Gd5Fe2B6 (R-3m): theory against experiment

Lattice constant a. In the lab it is 5.424 Å (298 K). Calculations give 5.443 Å with PBE+U.

Lattice constant c. In the lab it is 23.44 Å (298 K). Calculations give 23.57 Å with PBE+U.